DFT results

Ni2Bi3 (R-3c) was studied in r2SCAN, where its small-sphere absorption in water over the 400–700 nm range equals 12 μm²/μm³ and its small-sphere absorption in water over the 700–1350 nm range equals 3.5 μm²/μm³.
Within r2SCAN, La₂Zn₅Si₃ (P4̄m2, No. 115) is found to have a small-sphere absorption in water over the 400–700 nm range of 12 μm²/μm³ and a small-sphere absorption in water over the 700–1350 nm range of 3.7 μm²/μm³.